Calculated properties

When InAlSiO₄ (R3c) (temperature: 300) is calculated with Boltzmann equation in PET-MAD, on a structure that the potential relaxed and DFT didn't, the mean lattice thermal conductivity κL at 300 K (BTE, machine learning potential) is 1.90 W m-1 K-1, the lattice thermal conductivity along the most conductive direction at 300 K from the Boltzmann transport equation with a machine-learned potential is 1.98 W m-1 K-1, the lowest principal lattice thermal conductivity (LTC) at 300 K from a phonon BTE calculation with a machine learning potential (MLP) is 1.86 W m-1 K-1, the anisotropy factor κ_lat(max)/κ_lat(min) at T = 300 K from the BTE with MLIP force constants is 1.06, the average isotopically pure lattice thermal conductivity at 300 K (BTE, machine-learning potential) is 1.90 W m-1 K-1 and the mean frequency-normalised phonon linewidth at 300 K from MLIP-based Boltzmann transport is 2.86 %.

We ran Boltzmann equation in PET-MAD, on a structure that the potential relaxed and DFT didn't on Cs₃AlO₃ (P2₁/c) (temperature: 300) and found that its mean lattice thermal conductivity κL at 300 K (BTE, machine learning potential) is 0.46 W m-1 K-1, its lattice thermal conductivity along the most conductive direction at 300 K from the Boltzmann transport equation with a machine-learned potential is 0.55 W m-1 K-1, its lowest principal lattice thermal conductivity (LTC) at 300 K from a phonon BTE calculation with a machine learning potential (MLP) is 0.35 W m-1 K-1, its anisotropy factor κ_lat(max)/κ_lat(min) at T = 300 K from the BTE with MLIP force constants is 1.55, its average isotopically pure lattice thermal conductivity at 300 K (BTE, machine-learning potential) is 0.46 W m-1 K-1 and its mean frequency-normalised phonon linewidth at 300 K from MLIP-based Boltzmann transport is 6.61 %.

We ran Boltzmann equation in PET-MAD, on a structure that the potential relaxed and DFT didn't on AuIrS₂ (R3̄m) (temperature: 300) and found that its mean lattice thermal conductivity κL at 300 K (BTE, machine learning potential) is 33.05 W m-1 K-1, its lattice thermal conductivity along the most conductive direction at 300 K from the Boltzmann transport equation with a machine-learned potential is 37.41 W m-1 K-1, its lowest principal lattice thermal conductivity (LTC) at 300 K from a phonon BTE calculation with a machine learning potential (MLP) is 30.87 W m-1 K-1, its anisotropy factor κ_lat(max)/κ_lat(min) at T = 300 K from the BTE with MLIP force constants is 1.21, its average isotopically pure lattice thermal conductivity at 300 K (BTE, machine-learning potential) is 33.50 W m-1 K-1 and its mean frequency-normalised phonon linewidth at 300 K from MLIP-based Boltzmann transport is 0.50 %.

When Lu₂MnO₄ (Fd3̄m) (temperature: 300, grain: 50) is calculated with Boltzmann equation in PET-OMat, on a structure that the potential relaxed and DFT didn't, the mean lattice thermal conductivity κL at 300 K (BTE, machine learning potential) is 11.42 W m-1 K-1, the lattice thermal conductivity along the most conductive direction at 300 K from the Boltzmann transport equation with a machine-learned potential is 11.42 W m-1 K-1, the lowest principal lattice thermal conductivity (LTC) at 300 K from a phonon BTE calculation with a machine learning potential (MLP) is 11.42 W m-1 K-1, the anisotropy factor κ_lat(max)/κ_lat(min) at T = 300 K from the BTE with MLIP force constants is 1.00, the average isotopically pure lattice thermal conductivity at 300 K (BTE, machine-learning potential) is 11.42 W m-1 K-1 and the mean frequency-normalised phonon linewidth at 300 K from MLIP-based Boltzmann transport is 2.17 %.

We ran Boltzmann equation in PET-MAD, on a structure that the potential relaxed and DFT didn't on PbSiTeO₆ (P312) (temperature: 300) and found that its mean lattice thermal conductivity κL at 300 K (BTE, machine learning potential) is 5.32 W m-1 K-1, its lattice thermal conductivity along the most conductive direction at 300 K from the Boltzmann transport equation with a machine-learned potential is 6.64 W m-1 K-1, its lowest principal lattice thermal conductivity (LTC) at 300 K from a phonon BTE calculation with a machine learning potential (MLP) is 2.67 W m-1 K-1, its anisotropy factor κ_lat(max)/κ_lat(min) at T = 300 K from the BTE with MLIP force constants is 2.48, its average isotopically pure lattice thermal conductivity at 300 K (BTE, machine-learning potential) is 5.39 W m-1 K-1 and its mean frequency-normalised phonon linewidth at 300 K from MLIP-based Boltzmann transport is 1.36 %.

We ran Boltzmann equation in PET-MAD, on a structure that the potential relaxed and DFT didn't on AlGeTaO₆ (P4₂nm) (temperature: 300) and found that its mean lattice thermal conductivity κL at 300 K (BTE, machine learning potential) is 12.06 W m-1 K-1, its lattice thermal conductivity along the most conductive direction at 300 K from the Boltzmann transport equation with a machine-learned potential is 12.78 W m-1 K-1, its lowest principal lattice thermal conductivity (LTC) at 300 K from a phonon BTE calculation with a machine learning potential (MLP) is 10.62 W m-1 K-1, its anisotropy factor κ_lat(max)/κ_lat(min) at T = 300 K from the BTE with MLIP force constants is 1.20, its average isotopically pure lattice thermal conductivity at 300 K (BTE, machine-learning potential) is 12.13 W m-1 K-1 and its mean frequency-normalised phonon linewidth at 300 K from MLIP-based Boltzmann transport is 1.46 %.

When CoAlO3 (R-3) (temperature: 300) is calculated with Boltzmann equation in PET-MAD, on a structure that the potential relaxed and DFT didn't, the mean lattice thermal conductivity κL at 300 K (BTE, machine learning potential) is 35.46 W m-1 K-1, the lattice thermal conductivity along the most conductive direction at 300 K from the Boltzmann transport equation with a machine-learned potential is 36.12 W m-1 K-1, the lowest principal lattice thermal conductivity (LTC) at 300 K from a phonon BTE calculation with a machine learning potential (MLP) is 34.14 W m-1 K-1, the anisotropy factor κ_lat(max)/κ_lat(min) at T = 300 K from the BTE with MLIP force constants is 1.06, the average isotopically pure lattice thermal conductivity at 300 K (BTE, machine-learning potential) is 35.49 W m-1 K-1 and the mean frequency-normalised phonon linewidth at 300 K from MLIP-based Boltzmann transport is 0.55 %.

We ran Boltzmann equation in PET-MAD, on a structure that the potential relaxed and DFT didn't on LBO (lithium triborate) (temperature: 300) and found that its mean lattice thermal conductivity κL at 300 K (BTE, machine learning potential) is 4.74 W m-1 K-1, its average isotopically pure lattice thermal conductivity at 300 K (BTE, machine-learning potential) is 4.83 W m-1 K-1, its mean frequency-normalised phonon linewidth at 300 K from MLIP-based Boltzmann transport is 1.60 %, its relative coherence contribution to the lattice thermal conductivity at 300 K (BTE, machine-learned potential) is 13.00 %, its relative contribution of four-phonon processes to the scattering of heat-carrying modes at 300 K, from the Boltzmann transport equation with a machine-learned potential is 9.0 % and its κ-weighted median phonon MFP (MLIP, BTE, 300 K) is 17.8 nm. When it is measured, the thermal conductivity is 3.5 W/(m K) (single crystal, direction-dependent).

We ran Boltzmann equation in PET-MAD, on a structure that the potential relaxed and DFT didn't on Mg₅SeS₄ (I4̄m2) (temperature: 300, grain: 20) and found that its mean lattice thermal conductivity κL at 300 K (BTE, machine learning potential) is 19.51 W m-1 K-1, its lattice thermal conductivity along the most conductive direction at 300 K from the Boltzmann transport equation with a machine-learned potential is 23.10 W m-1 K-1, its lowest principal lattice thermal conductivity (LTC) at 300 K from a phonon BTE calculation with a machine learning potential (MLP) is 12.32 W m-1 K-1, its anisotropy factor κ_lat(max)/κ_lat(min) at T = 300 K from the BTE with MLIP force constants is 1.88, its average isotopically pure lattice thermal conductivity at 300 K (BTE, machine-learning potential) is 20.76 W m-1 K-1 and its mean frequency-normalised phonon linewidth at 300 K from MLIP-based Boltzmann transport is 0.62 %.

When Sn₂GeRuS₄ (P1) (temperature: 300) is calculated with Boltzmann equation in PET-MAD, on a structure that the potential relaxed and DFT didn't, the mean lattice thermal conductivity κL at 300 K (BTE, machine learning potential) is 8.83 W m-1 K-1, the lattice thermal conductivity along the most conductive direction at 300 K from the Boltzmann transport equation with a machine-learned potential is 9.80 W m-1 K-1, the lowest principal lattice thermal conductivity (LTC) at 300 K from a phonon BTE calculation with a machine learning potential (MLP) is 7.55 W m-1 K-1, the anisotropy factor κ_lat(max)/κ_lat(min) at T = 300 K from the BTE with MLIP force constants is 1.30, the average isotopically pure lattice thermal conductivity at 300 K (BTE, machine-learning potential) is 9.13 W m-1 K-1 and the mean frequency-normalised phonon linewidth at 300 K from MLIP-based Boltzmann transport is 0.70 %.

When MoGaGe₂ (P4₂/mnm) (temperature: 300) is calculated with Boltzmann equation in PET-MAD, on a structure that the potential relaxed and DFT didn't, the mean lattice thermal conductivity κL at 300 K (BTE, machine learning potential) is 4.18 W m-1 K-1, the lattice thermal conductivity along the most conductive direction at 300 K from the Boltzmann transport equation with a machine-learned potential is 4.29 W m-1 K-1, the lowest principal lattice thermal conductivity (LTC) at 300 K from a phonon BTE calculation with a machine learning potential (MLP) is 3.96 W m-1 K-1, the anisotropy factor κ_lat(max)/κ_lat(min) at T = 300 K from the BTE with MLIP force constants is 1.08, the average isotopically pure lattice thermal conductivity at 300 K (BTE, machine-learning potential) is 4.34 W m-1 K-1 and the mean frequency-normalised phonon linewidth at 300 K from MLIP-based Boltzmann transport is 1.37 %.

We ran Boltzmann equation in PET-MAD, on a structure that the potential relaxed and DFT didn't on Cu₂HgO₂ (P4₁2₁2) (temperature: 300) and found that its mean lattice thermal conductivity κL at 300 K (BTE, machine learning potential) is 1.72 W m-1 K-1, its lattice thermal conductivity along the most conductive direction at 300 K from the Boltzmann transport equation with a machine-learned potential is 2.36 W m-1 K-1, its lowest principal lattice thermal conductivity (LTC) at 300 K from a phonon BTE calculation with a machine learning potential (MLP) is 1.40 W m-1 K-1, its anisotropy factor κ_lat(max)/κ_lat(min) at T = 300 K from the BTE with MLIP force constants is 1.68, its average isotopically pure lattice thermal conductivity at 300 K (BTE, machine-learning potential) is 1.73 W m-1 K-1 and its mean frequency-normalised phonon linewidth at 300 K from MLIP-based Boltzmann transport is 3.07 %.

When K₅CaGePO₈ (P2₁) (temperature: 300) is calculated with Boltzmann equation in PET-MAD, on a structure that the potential relaxed and DFT didn't, the mean lattice thermal conductivity κL at 300 K (BTE, machine learning potential) is 0.77 W m-1 K-1, the lattice thermal conductivity along the most conductive direction at 300 K from the Boltzmann transport equation with a machine-learned potential is 0.93 W m-1 K-1, the lowest principal lattice thermal conductivity (LTC) at 300 K from a phonon BTE calculation with a machine learning potential (MLP) is 0.64 W m-1 K-1, the anisotropy factor κ_lat(max)/κ_lat(min) at T = 300 K from the BTE with MLIP force constants is 1.44, the average isotopically pure lattice thermal conductivity at 300 K (BTE, machine-learning potential) is 0.77 W m-1 K-1 and the mean frequency-normalised phonon linewidth at 300 K from MLIP-based Boltzmann transport is 6.76 %.

When LiAlW₄Si₇N₁₆ (R3m) (temperature: 300) is calculated with Boltzmann equation in PET-MAD, on a structure that the potential relaxed and DFT didn't, the mean lattice thermal conductivity κL at 300 K (BTE, machine learning potential) is 87.00 W m-1 K-1, the lattice thermal conductivity along the most conductive direction at 300 K from the Boltzmann transport equation with a machine-learned potential is 128.80 W m-1 K-1, the lowest principal lattice thermal conductivity (LTC) at 300 K from a phonon BTE calculation with a machine learning potential (MLP) is 3.42 W m-1 K-1, the anisotropy factor κ_lat(max)/κ_lat(min) at T = 300 K from the BTE with MLIP force constants is 37.66, the average isotopically pure lattice thermal conductivity at 300 K (BTE, machine-learning potential) is 93.10 W m-1 K-1 and the mean frequency-normalised phonon linewidth at 300 K from MLIP-based Boltzmann transport is 0.57 %.

We ran Boltzmann equation in PET-OMat, on a structure that the potential relaxed and DFT didn't on Nd₃Ni₂Sb₃O₁₄ (C2) (temperature: 300) (remark: without scattering by spins) and found that its mean lattice thermal conductivity κL at 300 K (BTE, machine learning potential) is 3.31 W m-1 K-1 and its average isotopically pure lattice thermal conductivity at 300 K (BTE, machine-learning potential) is 3.33 W m-1 K-1.

When Bi₄CuSnIr₇Te₂Se₉ (P1) (temperature: 300) is calculated with Boltzmann equation in PET-MAD, on a structure that the potential relaxed and DFT didn't, the mean lattice thermal conductivity κL at 300 K (BTE, machine learning potential) is 2.71 W m-1 K-1, the lattice thermal conductivity along the most conductive direction at 300 K from the Boltzmann transport equation with a machine-learned potential is 2.98 W m-1 K-1, the lowest principal lattice thermal conductivity (LTC) at 300 K from a phonon BTE calculation with a machine learning potential (MLP) is 2.44 W m-1 K-1, the anisotropy factor κ_lat(max)/κ_lat(min) at T = 300 K from the BTE with MLIP force constants is 1.22, the average isotopically pure lattice thermal conductivity at 300 K (BTE, machine-learning potential) is 2.73 W m-1 K-1 and the mean frequency-normalised phonon linewidth at 300 K from MLIP-based Boltzmann transport is 1.53 %.

We ran Boltzmann equation in PET-MAD, on a structure that the potential relaxed and DFT didn't on CsInSb₂As₂ (C222₁) (temperature: 300) and found that its mean lattice thermal conductivity κL at 300 K (BTE, machine learning potential) is 0.77 W m-1 K-1, its lattice thermal conductivity along the most conductive direction at 300 K from the Boltzmann transport equation with a machine-learned potential is 1.28 W m-1 K-1, its lowest principal lattice thermal conductivity (LTC) at 300 K from a phonon BTE calculation with a machine learning potential (MLP) is 0.24 W m-1 K-1, its anisotropy factor κ_lat(max)/κ_lat(min) at T = 300 K from the BTE with MLIP force constants is 5.35, its average isotopically pure lattice thermal conductivity at 300 K (BTE, machine-learning potential) is 0.77 W m-1 K-1 and its mean frequency-normalised phonon linewidth at 300 K from MLIP-based Boltzmann transport is 2.36 %.

We ran Boltzmann equation in PET-MAD, on a structure that the potential relaxed and DFT didn't on CuIn2PS2 (P-4m2) (temperature: 300) and found that its mean lattice thermal conductivity κL at 300 K (BTE, machine learning potential) is 7.91 W m-1 K-1, its lattice thermal conductivity along the most conductive direction at 300 K from the Boltzmann transport equation with a machine-learned potential is 8.78 W m-1 K-1, its lowest principal lattice thermal conductivity (LTC) at 300 K from a phonon BTE calculation with a machine learning potential (MLP) is 6.19 W m-1 K-1, its anisotropy factor κ_lat(max)/κ_lat(min) at T = 300 K from the BTE with MLIP force constants is 1.42, its average isotopically pure lattice thermal conductivity at 300 K (BTE, machine-learning potential) is 7.95 W m-1 K-1 and its mean frequency-normalised phonon linewidth at 300 K from MLIP-based Boltzmann transport is 1.79 %.

When KGa₂Al₃SnP₆ (P3m1) (temperature: 300) is calculated with Boltzmann equation in PET-MAD, on a structure that the potential relaxed and DFT didn't, the mean lattice thermal conductivity κL at 300 K (BTE, machine learning potential) is 14.02 W m-1 K-1, the lattice thermal conductivity along the most conductive direction at 300 K from the Boltzmann transport equation with a machine-learned potential is 19.65 W m-1 K-1, the lowest principal lattice thermal conductivity (LTC) at 300 K from a phonon BTE calculation with a machine learning potential (MLP) is 2.75 W m-1 K-1, the anisotropy factor κ_lat(max)/κ_lat(min) at T = 300 K from the BTE with MLIP force constants is 7.14, the average isotopically pure lattice thermal conductivity at 300 K (BTE, machine-learning potential) is 14.72 W m-1 K-1 and the mean frequency-normalised phonon linewidth at 300 K from MLIP-based Boltzmann transport is 0.53 %.

When YSiO (R3̄m) (temperature: 300) is calculated with Boltzmann equation in PET-MAD, on a structure that the potential relaxed and DFT didn't, the mean lattice thermal conductivity κL at 300 K (BTE, machine learning potential) is 14.26 W m-1 K-1, the lattice thermal conductivity along the most conductive direction at 300 K from the Boltzmann transport equation with a machine-learned potential is 17.27 W m-1 K-1, the lowest principal lattice thermal conductivity (LTC) at 300 K from a phonon BTE calculation with a machine learning potential (MLP) is 8.23 W m-1 K-1, the anisotropy factor κ_lat(max)/κ_lat(min) at T = 300 K from the BTE with MLIP force constants is 2.10, the average isotopically pure lattice thermal conductivity at 300 K (BTE, machine-learning potential) is 14.38 W m-1 K-1 and the mean frequency-normalised phonon linewidth at 300 K from MLIP-based Boltzmann transport is 0.99 %.

We ran Boltzmann equation in PET-MAD, on a structure that the potential relaxed and DFT didn't on LiInF₄ (I4₁/a) (temperature: 300) and found that its mean lattice thermal conductivity κL at 300 K (BTE, machine learning potential) is 3.67 W m-1 K-1, its lattice thermal conductivity along the most conductive direction at 300 K from the Boltzmann transport equation with a machine-learned potential is 3.70 W m-1 K-1, its lowest principal lattice thermal conductivity (LTC) at 300 K from a phonon BTE calculation with a machine learning potential (MLP) is 3.65 W m-1 K-1, its anisotropy factor κ_lat(max)/κ_lat(min) at T = 300 K from the BTE with MLIP force constants is 1.01, its average isotopically pure lattice thermal conductivity at 300 K (BTE, machine-learning potential) is 3.68 W m-1 K-1 and its mean frequency-normalised phonon linewidth at 300 K from MLIP-based Boltzmann transport is 3.95 %.

When HfSnO₄ (Cmmm) (temperature: 300, grain: 20) is calculated with Boltzmann equation in PET-MAD, on a structure that the potential relaxed and DFT didn't, the mean lattice thermal conductivity κL at 300 K (BTE, machine learning potential) is 31.91 W m-1 K-1, the lattice thermal conductivity along the most conductive direction at 300 K from the Boltzmann transport equation with a machine-learned potential is 44.49 W m-1 K-1, the lowest principal lattice thermal conductivity (LTC) at 300 K from a phonon BTE calculation with a machine learning potential (MLP) is 24.69 W m-1 K-1, the anisotropy factor κ_lat(max)/κ_lat(min) at T = 300 K from the BTE with MLIP force constants is 1.80, the average isotopically pure lattice thermal conductivity at 300 K (BTE, machine-learning potential) is 32.56 W m-1 K-1 and the mean frequency-normalised phonon linewidth at 300 K from MLIP-based Boltzmann transport is 1.00 %.

We ran Boltzmann equation in PET-MAD, on a structure that the potential relaxed and DFT didn't on BaGa₄Te₇ (Pmn2₁) (temperature: 300) and found that its mean lattice thermal conductivity κL at 300 K (BTE, machine learning potential) is 0.52 W m-1 K-1, its lattice thermal conductivity along the most conductive direction at 300 K from the Boltzmann transport equation with a machine-learned potential is 0.63 W m-1 K-1, its lowest principal lattice thermal conductivity (LTC) at 300 K from a phonon BTE calculation with a machine learning potential (MLP) is 0.36 W m-1 K-1, its anisotropy factor κ_lat(max)/κ_lat(min) at T = 300 K from the BTE with MLIP force constants is 1.77, its average isotopically pure lattice thermal conductivity at 300 K (BTE, machine-learning potential) is 0.53 W m-1 K-1 and its mean frequency-normalised phonon linewidth at 300 K from MLIP-based Boltzmann transport is 2.45 %.

When Mo₂CrNiSi₆P₁₂ (P31m) (temperature: 300) is calculated with Boltzmann equation in PET-MAD, on a structure that the potential relaxed and DFT didn't, the mean lattice thermal conductivity κL at 300 K (BTE, machine learning potential) is 3.97 W m-1 K-1, the lattice thermal conductivity along the most conductive direction at 300 K from the Boltzmann transport equation with a machine-learned potential is 5.44 W m-1 K-1, the lowest principal lattice thermal conductivity (LTC) at 300 K from a phonon BTE calculation with a machine learning potential (MLP) is 1.03 W m-1 K-1, the anisotropy factor κ_lat(max)/κ_lat(min) at T = 300 K from the BTE with MLIP force constants is 5.29, the average isotopically pure lattice thermal conductivity at 300 K (BTE, machine-learning potential) is 4.04 W m-1 K-1 and the mean frequency-normalised phonon linewidth at 300 K from MLIP-based Boltzmann transport is 1.13 %.

When MgAl₂SiSb₄ (I4̄2m) (temperature: 300) is calculated with Boltzmann equation in PET-MAD, on a structure that the potential relaxed and DFT didn't, the mean lattice thermal conductivity κL at 300 K (BTE, machine learning potential) is 18.37 W m-1 K-1, the lattice thermal conductivity along the most conductive direction at 300 K from the Boltzmann transport equation with a machine-learned potential is 18.87 W m-1 K-1, the lowest principal lattice thermal conductivity (LTC) at 300 K from a phonon BTE calculation with a machine learning potential (MLP) is 17.36 W m-1 K-1, the anisotropy factor κ_lat(max)/κ_lat(min) at T = 300 K from the BTE with MLIP force constants is 1.09, the average isotopically pure lattice thermal conductivity at 300 K (BTE, machine-learning potential) is 18.71 W m-1 K-1 and the mean frequency-normalised phonon linewidth at 300 K from MLIP-based Boltzmann transport is 0.40 %.

We ran Boltzmann equation in PET-MAD, on a structure that the potential relaxed and DFT didn't on Li₂NiO₂ (Immm) (temperature: 300) and found that its mean lattice thermal conductivity κL at 300 K (BTE, machine learning potential) is 28.01 W m-1 K-1, its lattice thermal conductivity along the most conductive direction at 300 K from the Boltzmann transport equation with a machine-learned potential is 50.65 W m-1 K-1, its lowest principal lattice thermal conductivity (LTC) at 300 K from a phonon BTE calculation with a machine learning potential (MLP) is 14.44 W m-1 K-1, its anisotropy factor κ_lat(max)/κ_lat(min) at T = 300 K from the BTE with MLIP force constants is 3.51, its average isotopically pure lattice thermal conductivity at 300 K (BTE, machine-learning potential) is 29.21 W m-1 K-1 and its mean frequency-normalised phonon linewidth at 300 K from MLIP-based Boltzmann transport is 1.32 %.

We ran Boltzmann equation in PET-MAD, on a structure that the potential relaxed and DFT didn't on LiCuO2 (C2/m) (temperature: 300) and found that its mean lattice thermal conductivity κL at 300 K (BTE, machine learning potential) is 13.43 W m-1 K-1, its lattice thermal conductivity along the most conductive direction at 300 K from the Boltzmann transport equation with a machine-learned potential is 29.84 W m-1 K-1, its lowest principal lattice thermal conductivity (LTC) at 300 K from a phonon BTE calculation with a machine learning potential (MLP) is 4.25 W m-1 K-1, its anisotropy factor κ_lat(max)/κ_lat(min) at T = 300 K from the BTE with MLIP force constants is 7.01, its average isotopically pure lattice thermal conductivity at 300 K (BTE, machine-learning potential) is 13.55 W m-1 K-1 and its mean frequency-normalised phonon linewidth at 300 K from MLIP-based Boltzmann transport is 4.21 %.

When ZnAlSi6PS (Pmn21) (temperature: 300, grain: 20) is calculated with Boltzmann equation in PET-MAD, on a structure that the potential relaxed and DFT didn't, the mean lattice thermal conductivity κL at 300 K (BTE, machine learning potential) is 22.06 W m-1 K-1, the lattice thermal conductivity along the most conductive direction at 300 K from the Boltzmann transport equation with a machine-learned potential is 28.22 W m-1 K-1, the lowest principal lattice thermal conductivity (LTC) at 300 K from a phonon BTE calculation with a machine learning potential (MLP) is 16.17 W m-1 K-1, the anisotropy factor κ_lat(max)/κ_lat(min) at T = 300 K from the BTE with MLIP force constants is 1.75, the average isotopically pure lattice thermal conductivity at 300 K (BTE, machine-learning potential) is 22.90 W m-1 K-1 and the mean frequency-normalised phonon linewidth at 300 K from MLIP-based Boltzmann transport is 0.59 %.

We ran Boltzmann equation in PET-MAD, on a structure that the potential relaxed and DFT didn't on Ag₂Ba₆CdSi₄Te₁₆ (I4̄2d) (temperature: 300) and found that its mean lattice thermal conductivity κL at 300 K (BTE, machine learning potential) is 0.47 W m-1 K-1, its lattice thermal conductivity along the most conductive direction at 300 K from the Boltzmann transport equation with a machine-learned potential is 0.49 W m-1 K-1, its lowest principal lattice thermal conductivity (LTC) at 300 K from a phonon BTE calculation with a machine learning potential (MLP) is 0.45 W m-1 K-1, its anisotropy factor κ_lat(max)/κ_lat(min) at T = 300 K from the BTE with MLIP force constants is 1.09, its average isotopically pure lattice thermal conductivity at 300 K (BTE, machine-learning potential) is 0.47 W m-1 K-1 and its mean frequency-normalised phonon linewidth at 300 K from MLIP-based Boltzmann transport is 4.58 %.

When Cu2BeGeS4 (I-4) (temperature: 300, grain: 20) is calculated with Boltzmann equation in PET-MAD, on a structure that the potential relaxed and DFT didn't, the mean lattice thermal conductivity κL at 300 K (BTE, machine learning potential) is 6.86 W m-1 K-1, the lattice thermal conductivity along the most conductive direction at 300 K from the Boltzmann transport equation with a machine-learned potential is 6.93 W m-1 K-1, the lowest principal lattice thermal conductivity (LTC) at 300 K from a phonon BTE calculation with a machine learning potential (MLP) is 6.83 W m-1 K-1, the anisotropy factor κ_lat(max)/κ_lat(min) at T = 300 K from the BTE with MLIP force constants is 1.01, the average isotopically pure lattice thermal conductivity at 300 K (BTE, machine-learning potential) is 6.92 W m-1 K-1 and the mean frequency-normalised phonon linewidth at 300 K from MLIP-based Boltzmann transport is 2.00 %.

When bismuth dioxide (C2/c) (temperature: 300) is calculated with Boltzmann equation in PET-MAD, on a structure that the potential relaxed and DFT didn't, the mean lattice thermal conductivity κL at 300 K (BTE, machine learning potential) is 4.52 W m-1 K-1, the lattice thermal conductivity along the most conductive direction at 300 K from the Boltzmann transport equation with a machine-learned potential is 6.03 W m-1 K-1, the lowest principal lattice thermal conductivity (LTC) at 300 K from a phonon BTE calculation with a machine learning potential (MLP) is 3.45 W m-1 K-1, the anisotropy factor κ_lat(max)/κ_lat(min) at T = 300 K from the BTE with MLIP force constants is 1.75, the average isotopically pure lattice thermal conductivity at 300 K (BTE, machine-learning potential) is 4.52 W m-1 K-1 and the mean frequency-normalised phonon linewidth at 300 K from MLIP-based Boltzmann transport is 2.13 %.

We ran Boltzmann equation in PET-MAD, on a structure that the potential relaxed and DFT didn't on lanthanum borate (Pnma) (temperature: 300) and found that its mean lattice thermal conductivity κL at 300 K (BTE, machine learning potential) is 3.34 W m-1 K-1, its lattice thermal conductivity along the most conductive direction at 300 K from the Boltzmann transport equation with a machine-learned potential is 3.65 W m-1 K-1, its lowest principal lattice thermal conductivity (LTC) at 300 K from a phonon BTE calculation with a machine learning potential (MLP) is 3.06 W m-1 K-1, its anisotropy factor κ_lat(max)/κ_lat(min) at T = 300 K from the BTE with MLIP force constants is 1.19, its average isotopically pure lattice thermal conductivity at 300 K (BTE, machine-learning potential) is 3.59 W m-1 K-1 and its mean frequency-normalised phonon linewidth at 300 K from MLIP-based Boltzmann transport is 2.52 %.